Calculations on CuAu-ordered CuInSe₂ with HSE06 with spin–orbit coupling yield a undoped conductivity over relaxation time (a, 600 K) of 0.0077 ×10¹⁸ per Ω m s, a undoped conductivity over relaxation time (a, 900 K) of 0.11 ×10¹⁸ per Ω m s, a undoped conductivity over relaxation time (c, 600 K) of 0.0081 ×10¹⁸ per Ω m s and a undoped conductivity over relaxation time (c, 900 K) of 0.12 ×10¹⁸ per Ω m s. With r2SCAN with HSE06 band edges, we obtain for interstitial Ti in BaTi4O9 (space group Pmmn) (remark: further charges may be stable) a transition level below conduction band (+3/+2) of 0.87 eV. With DFT-r2SCAN, we obtain for orthorhombic IrPSe (space group Pmn2₁) a field gradient Vzz (Ir) of 5.36 ×10²¹ V/m², a field gradient's asymmetry (Ir) of 0.42, a quadrupole coupling size (Ir) of 106 MHz and a highest NQR line (Ir) of 54.4 MHz. With DFT-r2SCAN, we obtain for the 193Ir Mössbauer spectrum of Sr2IrPt3Sn4 (space group P-4m2) a quadrupole splitting (Ir) of -1.00 mm/s, a field gradient Vzz (Ir) of -6.50 ×10²¹ V/m² and a field gradient's asymmetry (Ir) of 0.00.